- PtRuW₂ (space group Pmmm): DFT-PBEsol formation energy -0.14 eV per atom